First-principles data

With DFT-PBEsol, we obtain for the (100) surface of tetragonal CrB (I41/amd) (5.8 Å film) an electron work function of 4.60 eV. When CrB (Cmcm) is measured, the work function is 3.03 eV (298 K).
Calculations on rhombohedral BaThSb₂ (R3̄m) with MACE-MPA-0 (machine-learned potential) (remark: without LO-TO splitting) yield a highest phonon wavenumber at q = 0 (without LO–TO splitting) of 125 cm⁻¹.
With DFT-HSE06, we obtain for trigonal CsLaMnCl₆ (P312) a calculated largest energy gap near the Fermi level of 5.274 eV, a calculated HOMO-LUMO gap of 5.274 eV and a largest atomic spin magnetic moment of 4.628 μB.
With DFT-r2SCAN, we obtain for a (010)-cut slab of Au₅Cu (about 8 Å thick ({11-20} on the underlying hexagonal axes), with Pd for the outermost Au) an electronic DOS in a window of about ±0.2 eV centered on the Fermi energy of 0.387 states/eV per atom.